Computed values

tetragonal Co₅Fe₂Ti(100) surface (space group I4/mmm, tetragonal), 3.9 Å thin film | r2SCAN (remark: doubtful) | average nearest-neighbour interatomic distance 2.374 Å | film thickness t from the outermost nuclear positions 2.677 Å | minimum nearest-neighbour distance 2.338 Å
TiO2(B) (space group C2/m), Se substituting for O (site 2 of 4), 1 in 24 | PBEsol | theoretical widest band gap in the vicinity of the Fermi level 1.047 eV | theoretical energy gap between occupied and unoccupied states 1.047 eV; vs observed: TiO2 (TiO2 (B), C2/m): band gap 3.0 eV (n-type)
orthorhombic CuIr₂Sc₃ (space group Cmmm, orthorhombic), neutral interstitial helium, simulation box of 24 atoms | PBEsol | electronic density of states near the Fermi level (within about 0.4 eV) 0.466 states/eV per atom
cubic AgAuTiMg(110) surface (space group F4̄3m, cubic), 9.1 Å thin film | r2SCAN | work function Φ 4.1 eV